Calculated properties

r²SCAN+rVV10 gives CoV3Mo2 [R-3m] a density of states within about 0.4 eV of the Fermi level of 1.225 states/eV per atom.

LAK gives Mo3Ga2B2 [Immm] a density of states within about 0.4 eV of the Fermi level of 0.611 states/eV per atom.